Calculated properties

cubic indium(III) oxide, Mo–F defect pair (Mo$_{In}$–F$_{i}$), charge 0, spin 1, on the In site with 6 O at a mean 2.19 Å, about C1 symmetry, nucleus: In with 6 O at 2.13 to 2.25 Å, 3.34 Å from the atom with the most spin by DD-PBE0 on HSE06 geometries (remark: rough, as it's sensitive to the k-mesh; the isotropic part lacks core polarization) → A$_{iso}$(¹¹⁵In) 129 MHz, ¹¹⁵In dipolar hyperfine coupling T (A∥ = A$_{iso}$ + 2T) 2.49 MHz